DFT results

Within DFT (PBEsol), the band of the bend of OH bonded to Si (the highest in wavenumber of 3 such; one mode per cell) at the reacting site before the step O-Ru(C5H5)(CO)2* + H2O → O-Ru(OH)(CO)2* + CpH (earlier: RuCpEt(CO)2 binds at O-H and loses Et as C2H6) on hydroxylated α-cristobalite SiO2(101) (single silanols, 4.9 OH/nm²) (1.6 nm² cell) (remark: not checked against measurements) is found to have an IR intensity per cell with the field normal to the surface of 45 km/mol.